| compound | case | method | remark | potential energy change at 25.9 fs [eV] | potential energy change at 30.1 fs [eV] | potential energy change at 64.7 fs [eV] | potential energy change at 91.2 fs [eV] | potential energy change at 96.9 fs [eV] | potential energy change at 137.1 fs [eV] |
|---|---|---|---|---|---|---|---|---|---|
| dimerized Si(100) (2×1) with a single H chemisorbed on every dimer atom | one impact of a neutral 50 eV Ar atom, incident at 75° from the normal, on a line that passes 1.61 Å from H 1.4 Å above the top and 0.75 Å from H 1.4 Å above the top, slab at 0 K, depths below the host's highest atom, negative above it | r²SCAN molecular dynamics | one trajectory, not a mean | -0.01 | 0.07 | 5.88 | 8.68 | 8.97 | 10.31 |